VCuNi (P-6m2) was studied in PET-OMat-S (machine-learned potential), where its formation energy per atom equals 0.05 eV per atom.
Within r2SCAN meta-GGA, BaAl2O4 (C2) (-2.4% [001] uniaxial strain) (remark: without LO-TO splitting) is found to have a highest Γ-point phonon frequency of 996 cm-1.